DFT results

Task: estimate the DFT (LDA) result for monoclinic Ag2HgPbS2Te2 (space group C2) (remark: doubtful: it includes the strain energy of another functional's geometry).
Answer: formation energy -0.08 eV per atom

Task: estimate the DFT-PBEsol result for orthorhombic In2W3O12 (+3% biaxial strain parallel to (001), zero out-of-plane strain).
Answer: energy relative to the unstrained cell 9.598 meV/atom and mean in-plane stress, positive in tension 2.955 GPa

Q: What does WC give for rhombohedral intermetallic SrLi2Au2Al2 (space group R-3m)?
A: The density of states within about 0.2 eV of the Fermi level is 0.464 states/eV per atom.

Task: estimate the DFT (r2SCAN) result for LaCuO3 (space group R-3c) (+1% biaxial strain in the (0001) plane, other dimensions held).
Answer: mean distance to the nearest neighbour 2.067 Å, shortest distance from Cu to its first shell of neighbours 1.965 Å and longest distance from Cu to its first shell of neighbours 1.965 Å

Q: What does DFT-PBEsol give for orthorhombic Ti4CN3 (space group Cmmm) (-0.8% [010] uniaxial strain)?
A: The density of states within about 0.2 eV of the Fermi level is 0.358 states/eV per atom, the energy relative to the unstrained cell is 1.166 meV/atom and the uniaxial stress, positive in tension is -4.595 GPa.

Q: What does DFT-PBEsol give for tetragonal intermetallic Ir2PtCu (space group P4/mmm)?
A: The density of states within about 0.2 eV of the Fermi level is 1.094 states/eV per atom, the mean Fermi velocity is 3.842 10⁵ m/s, the shear modulus (Hill average) is 123.4 GPa, the Young's modulus (Hill average) is 324.4 GPa, the elastic constant C11 is 476.5 GPa and the elastic constant C12 is 187.8 GPa.

Q: What does hybrid DFT (HSE06) give for trigonal cesium indium bismuth hydride (CsInBiH) (space group P3m1) (biaxially strained by -1% in the (0001) plane)?
A: The strain normal to the (0001) plane is 0.776 %.

Task: estimate the PET-MAD-S 1.6 (machine-learned potential) result for tetragonal intermetallic RuPd4Zn5 (space group P4/mmm).
Answer: bulk modulus 143 GPa